With DFT (r2SCAN), we obtain for ZnRh2Zr in P4/mmm, #123 a mean imaginary dielectric constant ε₂ due to interband transitions at wavelengths of 800 to 2500 nm of 22.
With DFT (r2SCAN), we obtain for Al2In3Zr3 in P-62m, #189 a mean imaginary dielectric constant ε₂ due to interband transitions at wavelengths of 800 to 2500 nm of 30.